Relaxed structures from a DFT study of Ni(CH3N(CH3)CH2CHN(CH3)CH3)Cl2 adsorbed on Ni(111)

They can include metastable forms and reference structures, such as a clean host or a free molecule. Learned potentials proposed many of the starting structures, and made any amorphous part.

A slab (C6Cl2H15N2Ni101, net moment 64.1 μB), relaxed in rev-vdW-DF2 with the first 50 atoms held:
126
Lattice="12.3637 0 0 -6.1818 10.7072 0 0 0 25" pbc="T T F"
Ni 0 0 6
Ni 2.473 0 6
Ni 4.946 0 6
Ni 7.418 0 6
Ni 9.891 0 6
Ni -1.236 2.141 6
Ni 1.236 2.141 6
Ni 3.709 2.141 6
Ni 6.182 2.141 6
Ni 8.655 2.141 6
Ni -2.473 4.283 6
Ni 0 4.283 6
Ni 2.473 4.283 6
Ni 4.946 4.283 6
Ni 7.418 4.283 6
Ni -3.709 6.424 6
Ni -1.236 6.424 6
Ni 1.236 6.424 6
Ni 3.709 6.424 6
Ni 6.182 6.424 6
Ni -4.946 8.566 6
Ni -2.473 8.566 6
Ni 0 8.566 6
Ni 2.473 8.566 6
Ni 4.946 8.566 6
Ni 0 1.428 8.019
Ni 2.473 1.428 8.019
Ni 4.946 1.428 8.019
Ni 7.418 1.428 8.019
Ni 9.891 1.428 8.019
Ni -1.236 3.569 8.019
Ni 1.236 3.569 8.019
Ni 3.709 3.569 8.019
Ni 6.182 3.569 8.019
Ni 8.655 3.569 8.019
Ni -2.473 5.71 8.019
Ni 0 5.71 8.019
Ni 2.473 5.71 8.019
Ni 4.946 5.71 8.019
Ni 7.418 5.71 8.019
Ni -3.709 7.852 8.019
Ni -1.236 7.852 8.019
Ni 1.236 7.852 8.019
Ni 3.709 7.852 8.019
Ni 6.182 7.852 8.019
Ni -4.946 9.993 8.019
Ni -2.473 9.993 8.019
Ni 0 9.993 8.019
Ni 2.473 9.993 8.019
Ni 4.946 9.993 8.019
Ni 3.706 0.715 10.024
Ni 6.184 0.73 10.048
Ni 8.655 0.738 10.044
Ni 11.124 0.712 10.01
Ni 0.001 2.85 10.033
Ni -1.244 4.995 10.036
Ni 1.241 4.997 10.012
Ni 3.707 4.992 10.024
Ni 6.184 4.996 10.017
Ni 8.662 4.995 10.029
Ni -2.467 7.134 10.038
Ni 2.471 7.137 10.025
Ni 4.944 7.138 10.023
Ni 7.426 7.136 10.034
Ni -3.713 9.283 10.03
Ni -1.234 9.278 10.023
Ni 1.236 9.278 10.02
Ni 3.705 9.28 10.025
Ni 6.181 9.283 10.028
Ni 1.233 0.736 10.063
Ni 4.962 2.844 10.064
Ni 7.416 2.843 10.069
Ni 2.461 2.851 10.052
Ni 9.866 2.865 10.07
Ni -0.017 7.124 10.055
Ni 3.708 2.134 12.013
Ni 11.091 2.086 11.985
Ni 0.025 4.29 11.98
Ni 2.486 4.302 12.019
Ni 4.932 4.303 12.003
Ni 7.404 4.315 11.984
Ni 1.257 6.432 12.017
Ni 3.711 6.433 12.027
Ni 6.167 6.439 12.02
Ni 8.62 6.455 12.025
Ni -2.48 8.588 12.019
Ni 0.003 8.575 12.024
Ni 2.474 8.557 12.029
Ni 4.938 8.561 12.029
Ni 7.408 8.576 12.031
Ni -3.71 10.7 12.026
Ni -1.248 10.698 12.005
Ni 1.243 10.669 11.985
Ni 3.705 10.685 12.006
Ni 6.166 10.686 12.018
Ni 9.885 4.255 12.093
Ni -1.215 6.451 12.101
Ni 1.228 2.139 12.183
Ni 6.184 2.138 12.211
Ni 8.619 2.139 12.263
Ni -0.993 3.349 13.92
Cl -1.987 5.483 14.045
C 8.034 1.916 14.132
N 6.551 2.135 14.21
H 8.171 0.833 14.284
H 6.654 4.262 14.333
Cl 1.059 2.575 14.403
H 6.126 0.073 14.481
H 10.266 0.464 14.504
H 5.051 3.549 14.644
C 6.129 3.422 14.814
C 5.871 1.038 14.942
H 4.783 1.182 14.878
H 8.658 3.756 15.135
C 8.771 2.668 15.241
N 10.225 2.401 15.382
C 10.502 0.95 15.462
H 11.571 0.802 15.659
H 6.325 3.432 15.902
H 6.183 1.04 16.004
H 8.297 2.377 16.208
H 9.908 0.487 16.275
C -1.693 3.033 16.647
H -1.913 4.109 16.619
H -0.611 2.89 16.76
H 10.15 2.579 17.512
